Calculated properties

formula, symmetry, lab value, method, result
TeSeO4, Pmc21, TeSeO4 (Cc): density 4.927 g/cm³ (X-ray diffraction), r2SCAN, D_calc 5.00 g/cm3; decomposition energy ΔE_d (compound minus competing phases) 33 meV per atom; cohesive energy per atom 3.56 eV per atom
VSiN₃, P3̄m1, -, r2SCAN, D_calc 3.70 g/cm3; decomposition energy ΔE_d (compound minus competing phases) 226 meV per atom; cohesive energy per atom 5.65 eV per atom
Hf₂PtAuAlN, P3m1, -, r2SCAN, D_calc 13.60 g/cm3; decomposition energy ΔE_d (compound minus competing phases) 372 meV per atom; cohesive energy per atom 5.93 eV per atom; electronic density of states at the Fermi level N(E_F) 0.55 per eV per atom
NaWSiBP₄, R3m, -, r2SCAN, D_calc 4.67 g/cm3; decomposition energy ΔE_d (compound minus competing phases) 91 meV per atom; cohesive energy per atom 4.55 eV per atom
TlV3O6, P21/m, -, r2SCAN, D_calc 5.05 g/cm3; decomposition energy ΔE_d (compound minus competing phases) 93 meV per atom; cohesive energy per atom 5.63 eV per atom
Mg₃Ge₂Nb₂O₁₂, P1̄, -, r2SCAN+U, D_calc 4.52 g/cm3
Ag₂CuAl₂V₃O₁₂, C2/c, -, r2SCAN+rVV10, D_calc 4.84 g/cm3; decomposition energy ΔE_d (compound minus competing phases) 33 meV per atom; cohesive energy per atom 5.60 eV per atom
BiAuSe₂, P2/m, -, r2SCAN+rVV10, D_calc 8.98 g/cm3; decomposition energy ΔE_d (compound minus competing phases) 134 meV per atom; cohesive energy per atom 3.10 eV per atom
Y₄Cd₃F₁₈, I4̄3m, -, PBEsol, D_calc 5.67 g/cm3
Mg₂Ni₂Ir₁₁Cu₃Zn₂, Pmm2, -, r2SCAN, D_calc 15.91 g/cm3; cohesive energy per atom 5.38 eV per atom; electronic density of states at the Fermi level N(E_F) 0.743 per eV per atom
IrOsSbTeSeS, Pca2₁, -, r2SCAN+rVV10, D_calc 10.73 g/cm3; decomposition energy ΔE_d (compound minus competing phases) 65 meV per atom; cohesive energy per atom 4.93 eV per atom
PtAg₂, C2/m, -, r2SCAN+rVV10, D_calc 14.02 g/cm3; decomposition energy ΔE_d (compound minus competing phases) 54 meV per atom; cohesive energy per atom 4.16 eV per atom; electronic density of states at the Fermi level N(E_F) 0.27 per eV per atom
Tl3LaO3, C2/m, -, r2SCAN+rVV10, D_calc 8.62 g/cm3; cohesive energy per atom 4.54 eV per atom
Ti₉Pt₂C₈, R3̄m, -, r2SCAN, D_calc 7.24 g/cm3; decomposition energy ΔE_d (compound minus competing phases) 41 meV per atom; electronic density of states at the Fermi level N(E_F) 0.36 per eV per atom
Cs₂Ga₂TeSe₃, P1, -, r2SCAN, D_calc 4.32 g/cm3; decomposition energy ΔE_d (compound minus competing phases) 20 meV per atom; cohesive energy per atom 3.20 eV per atom
PdCu, R3̄m, -, r2SCAN, D_calc 10.56 g/cm3; decomposition energy ΔE_d (compound minus competing phases) 80 meV per atom; cohesive energy per atom 4.04 eV per atom; electronic density of states at the Fermi level N(E_F) 0.52 per eV per atom